Calculated properties

According to r2SCAN+rVV10 with HSE06 band edges, HfSeS on ZrSeS (remark: this method failed a lab check: barrier for holes) has a valence band lineup (ZrSeS measured from HfSeS) of -0.103 eV.